[r²SCAN] Ni₃Co₂Fe (space group P4mm), (110) surface plane, 6.9 Å slab: electronic density of states near the Fermi level (within about 0.2 eV) = 0.929 states/eV per atom, spin polarization near the Fermi level = -67.43 %, largest atomic spin magnetic moment = 3.147 Bohr magnetons